First-principles data

[DD-PBE0] substitutional N on the O site in amorphous In-Ga-O (In:Ga = 1:5), at an O site originally bonded to Ga at 1.85 Å, Ga at 1.86 Å, In at 2.18 Å, Fermi level at the conduction band minimum, against ½N2 and ½O2 (remark: a learned potential made the glass; not checked against measurements, and a related check on crystals missed; one site in one model): defect formation energy, q = +1 = 5.71 eV, defect formation energy, q = -1 = 3.47 eV
[DD-PBE0] interstitial N2 molecule in a-GaZnO with Ga:Zn = 1:1, at a site beside a void where it rests at charge 0 as an N2 molecule, with N bonded to no metal, and N bonded to no metal, Fermi level at the conduction band minimum, against N2 gas (remark: a learned potential made the glass; not checked against measurements; without dispersion; one site in one model): defect formation energy, q = 0 = 0.99 eV
[rev-vdW-DF2] Ir(C2H4) adsorbed on Ir(111) precovered with 9.7 Zn per nm², 1.03 nm² cell (remark: this method missed its lab check on clean surfaces): formation energy relative to Ir(s), CH4(g) and H2(g) = 1.25 eV, shift in adsorption energy vs. the clean surface (positive if weaker) = -0.87 eV
[rev-vdW-DF2] Mo((CH3)3CN)2(NH2) adsorbed on Mo/N-terminated β-Mo2N(001) (remark: this method missed its lab check; the program warned about an electronic state): formation energy relative to Mo(s), CH4(g), NH3(g) and H2(g) = 2.37 eV
[r²SCAN] single hydrogen atom at an oxygen vacancy site in amorphous In-Ga-Zn oxide, cation ratio In:Ga:Zn = 4:1:1, mean over sites, Fermi level at the conduction band minimum, against ½O2 and ½H2 (remark: a learned potential made the glass; not checked against measurements): defect formation energy, q = +1 = 2.92 eV
[optB88-vdW//rev-vdW-DF2] adsorbed Co(CO)2(NO) on the Si-terminated (111) surface of CoSi2 at a preadsorbed Si coverage of 16.1 atoms nm⁻², 1.12 nm² cell (remark: the same calculation in rev-vdW-DF2 missed its lab check on clean surfaces): E_form (ref. Co(s), CH4(g), H2O(g), NH3(g), H2(g)) = 5.50 eV
[r²SCAN] intact N2 molecule in the interstitial space of amorphous In–Ga–Zn oxide (In/Ga/Zn = 2/2/1), at a site beside a void where it rests at charge 0 as an N2 molecule, with N bonded to no metal, and N bonded to no metal, Fermi level at the conduction band minimum, against N2 gas (remark: a learned potential made the glass; not checked against measurements; without dispersion; one site in one model): defect formation energy, q = 0 = 1.17 eV
[RPBE//rev-vdW-DF2] CH3CH(CH3)NC(CH3)NC(CH2)CH3 adsorbed on Ni-terminated δ-Ni2Si(100) (axes b < a < c) (remark: the same calculation in rev-vdW-DF2 missed its lab check): formation energy relative to CH4(g), NH3(g) and H2(g) = 9.06 eV
[rev-vdW-DF2] Ir(CH2CHCH2)(CH2CCH2) on the Si-terminated IrSi(011) surface (axes b < a < c) (remark: this method missed its lab check): formation energy relative to Ir(s), CH4(g) and H2(g) = 4.85 eV
[optB88-vdW//rev-vdW-DF2] Ru(cyclo[C(C(CH3)2)CHCHC(CH3)CHCH]) adsorbed on Ru(0001) (remark: the same calculation in rev-vdW-DF2 missed its lab check): formation energy relative to Ru(s), CH4(g) and H2(g) = 7.73 eV
[RPBE//rev-vdW-DF2] adsorbate cyclo[C(CH2CH3)CH2CH2CH2CH2] on a CoAl(110) slab with Al and Co both in the terminating layer (remark: the same calculation in rev-vdW-DF2 missed its lab check; some starts fell apart, so it may be short-lived): formation energy (reference species: CH4(g), H2(g)) = 7.40 eV
[r²SCAN] interstitial F in amorphous In-Ga-Zn-O with an In:Ga:Zn atomic ratio of 1:1:4, at a site where it rests at charge -1 as a fluoride ion, with F bonded to Ga at 2.00 Å, Zn at 2.14 Å, Zn at 2.50 Å, Fermi level at the conduction band minimum, against ½F2 (remark: a learned potential made the glass; not checked against measurements; one site in one model): defect formation energy, q = -1 = -3.05 eV
[rev-vdW-DF2] atomic O adsorbed on Rh(111) precovered with 7.6 O per nm², 1.57 nm² cell (remark: this method missed its lab check on clean surfaces; the search may have missed a lower arrangement of the layer): formation energy (reference species: H2O(g), H2(g)) = 1.07 eV
[HISS] an interstitial N2 molecule in amorphous InGaZnO4 (cooled at 270 K/ps), at a site beside a void where it rests at charge 0 as an N2 molecule, with N bonded to no metal, and N bonded to no metal, Fermi level at the conduction band minimum, against N2 gas (remark: a learned potential made the glass; not checked against measurements; without dispersion; one site in one model): defect formation energy, q = 0 = 0.16 eV
[RPBE//rev-vdW-DF2] SiHF2_ads on molybdenum (321) (remark: the same calculation in rev-vdW-DF2 missed its lab check): formation energy relative to HF(g), SiH4(g) and H2(g) = -3.66 eV
[HISS] interstitial O in amorphous In-Ga-Zn oxide (In:Ga:Zn = 3:2:1), mean over sites, Fermi level at the conduction band minimum, against ½O2 (remark: a learned potential made the glass; not checked against measurements, and a related check on crystals missed): defect formation energy, q = 0 = 0.80 eV, defect formation energy, q = -2 = -1.69 eV
[r²SCAN] peroxide defect formed by hole self-trapping (charge state +2) in amorphous In-Ga-Zn-O (In:Ga:Zn = 1:3:6), on atoms within a few Å of an O site at the top of the valence band, originally bonded to Zn at 1.96 Å, Zn at 1.96 Å, Zn at 2.02 Å, Zn at 2.04 Å, Fermi level at the conduction band minimum, against the perfect film (remark: a learned potential made the glass; not checked against measurements, and a related check on crystals missed; one site in one model; the holes would rather be in the valence band): defect formation energy, q = +2 = 2.91 eV
[HISS] interstitial F in amorphous In-Ga-Zn-O with an In:Ga:Zn atomic ratio of 10:1:1, at a site where it rests at charge -1 as a fluoride ion, with F bonded to In at 2.24 Å, Zn at 2.40 Å, In at 2.51 Å, In at 2.64 Å, Fermi level at the conduction band minimum, against ½F2 (remark: a learned potential made the glass; not checked against measurements; one site in one model): defect formation energy, q = -1 = -3.86 eV
[rev-vdW-DF2] Ti(HCl)NCl3(ads) on TiN(100) with N/Ti termination (remark: this method missed its lab check; some starts fell apart, so it may be short-lived): formation energy relative to Ti(s), HCl(g), NH3(g) and H2(g) = -6.94 eV
[RPBE//rev-vdW-DF2] CH3CH(CH3)N adsorbed on Ni/Si-terminated NiSi(010) (axes b < a < c) (remark: the same calculation in rev-vdW-DF2 missed its lab check): formation energy relative to CH4(g), NH3(g) and H2(g) = 2.29 eV
[rev-vdW-DF2] SiF2I adsorbed on the Si-terminated (10-11) surface of hexagonal MoSi2 (remark: this method missed its lab check): formation energy with HF(g), SiH4(g), HI(g) and H2(g) as reference species = -4.19 eV
[r²SCAN] near-interfacial H_i defect in an a-Al2O3/a-In3GaZn2O8 stack, 0.5 Å into the amorphous In3GaZn2O8 from interface 1, bonded to 1 O at charge +1, bonded to 1 Ga + 1 Zn at charge -1, Fermi level at the VBM of amorphous In3GaZn2O8, against H2 molecules (remark: one site in one model; not checked against measurements): formation energy (q = +1) = -2.44 eV, formation energy (q = 0) = 2.23 eV, formation energy (q = -1) = 3.43 eV
[DD-PBE0] interstitial F in amorphous In-Ga-Zn-O with an In:Ga:Zn atomic ratio of 1:2:1, at a site where it rests at charge -1 as a fluoride ion, with F bonded to In at 2.12 Å, Zn at 2.14 Å, Zn at 2.31 Å, Fermi level at the conduction band minimum, against ½F2 (remark: a learned potential made the glass; not checked against measurements; one site in one model): defect formation energy, q = -1 = -3.75 eV
[r²SCAN] F_i defect in amorphous Ga-Zn oxide, cation ratio Ga:Zn = 5:1, at a site where it rests at charge -1 as a fluoride ion, with F bonded to Ga at 1.93 Å, Ga at 2.18 Å, Fermi level at the conduction band minimum, against ½F2 (remark: a learned potential made the glass; not checked against measurements; one site in one model): defect formation energy, q = -1 = -3.50 eV
[r²SCAN] vacant O site near the boundary between non-crystalline HfO2 and non-crystalline InGaZnO4, 2.0 Å into the amorphous InGaZnO4 from interface 2, at a site bonded to 2 Ga + 1 In + 1 Zn, Fermi level at the VBM of amorphous InGaZnO4, against O2 molecules (remark: one site in one model; a nearby site is lower; a lower state of another sort isn't counted; not converged with the cell's size; a lower structure may be missing; not checked against measurements): formation energy (q = +2) = 0.12 eV
[HSE06+D3(BJ)] an O vacancy near the interface of amorphous HfO2 on monolayer MoS2, 5.2 Å into the amorphous HfO2 from interface 1, at a site bonded to 4 Hf, Fermi level at the VBM of monolayer MoS2, against O2 molecules (remark: one site in one model; not checked against measurements): formation energy (q = +1) = 3.61 eV, formation energy (q = 0) = 6.20 eV
[RPBE//rev-vdW-DF2] CH3C(CH)CH(ads) on IrAl(110) with Al/Ir termination (remark: the same calculation in rev-vdW-DF2 missed its lab check): formation energy (reference species: CH4(g), H2(g)) = 4.63 eV
[rev-vdW-DF2] Ru(CH3C(O)CC(CH3)O) adsorbed on Ru/Si-terminated CsCl-type RuSi(110) (remark: this method missed its lab check): formation energy relative to Ru(s), CH4(g), H2O(g) and H2(g) = 5.99 eV
[r²SCAN+rVV10//rev-vdW-DF2] Cp adsorbed on Al/Ni-terminated NiAl(110) precovered with 12.8 Al per nm², 0.94 nm² cell (remark: the same calculation in rev-vdW-DF2 missed its lab check on clean surfaces): formation energy (reference species: CH4(g), H2(g)) = 5.93 eV, shift in adsorption energy vs. the clean surface (positive if weaker) = 0.03 eV
[r²SCAN] near-interface oxygen vacancy in a-SiO2/a-InGaZnO4, structural model 2, 4.4 Å into the amorphous InGaZnO4 from interface 2, at a site bonded to 1 Ga + 1 In + 1 Zn, Fermi level at the VBM of amorphous InGaZnO4, against O2 molecules (remark: one site in one model; not checked against measurements): formation energy (q = 0) = 3.61 eV
[optB88-vdW//rev-vdW-DF2] Ti(CH3)Cl2 on the Si-terminated (021) facet of TiSi2 in the C49 structure (axis convention a < c < b) (remark: the same calculation in rev-vdW-DF2 missed its lab check; the surface itself rearranges): formation energy relative to Ti(s), CH4(g), HCl(g) and H2(g) = -3.50 eV
[rev-vdW-DF2] AlH(N(CH3)2) on the Al/Rh-terminated RhAl(110) surface (remark: this method missed its lab check): formation energy relative to Al(s), CH4(g), NH3(g) and H2(g) = -0.45 eV